First-principles data

When Si–Si bond scission by HF2⁻ in water for the silicon model cluster Si(OH)2F–SiH3 (3 extra explicit H2O, [etchant] = 1 M, associative pathway) is calculated with LC-ωPBE-D3(BJ)/SMD//B3LYP-D4 (remark: this method missed its lab check), the Δ‡G at 25 °C (greatest increase from the reactants or any preceding local minimum) is 87.3 kJ mol⁻¹ and the lg(k/s⁻¹) per bond from Eyring theory at 25 °C and c(etchant) = 1 mol/L is -2.5.